DFT results

VASP (PBEsol) gives ZnTe, doped with 10^16.65 cm⁻³ Na, grown at 800 °C with anion share 0.2 a common logarithm of the number of holes per cubic centimeter of 17.85, an acceptor energy level of 0.0447 eV, a decimal logarithm of the compensation charge density in cm⁻³ of 15.48 and a supersaturation Δμ of -0.391 eV.
VASP (PBEsol with hybrid band edges) gives SnS doped with sodium (10^18.8 cm⁻³) and chlorine (10^18.8 cm⁻³) at a growth temperature of 375 °C and an anion share of 1 a common logarithm of the number of holes per cubic centimeter of 18.74, an acceptor energy level of 0.00140 eV, a decimal logarithm of the solubility in atoms per cubic centimetre of 15.97 and a supersaturation Δμ of 0.175 eV.